Calculated properties

| formula | symmetry | system | theory | remark | result |
|---|---|---|---|---|---|
| SiC | F-43m | interstitial Na at the perfect screw dislocation, Burgers vector 1/2⟨110⟩, line along ⟨110⟩, core structure: glide set, reconstructed with a double period, one defect per 12.3 Å of line | r2SCAN | - | shortest interatomic distance from Na in the bulk crystal (charge state +1) 1.99 Å; Lowdin charge of Na, bulk defect in charge state +1 0.80 e |
| Pt(acac)2-based thermal ALD of platinum on platinum (111) with N2O as the reactant gas | - | doses: 10 Pa for 2 s then 100 Pa for 10 s, with 5 s purges, acac: acetylacetonate | a mean-field microkinetic model on r²SCAN+rVV10//rev-vdW-DF2 (worse than guessing on published processes) | this model missed its lab check; the model has no sink for the precursor's carbon, so any that stays limits growth; no growth of Pt, with solid C favoured; that may be false, as this functional puts deposition too far uphill; not yet steady | net growth per cycle (GPC) of Pt at 200 °C 0.081 atoms/nm² |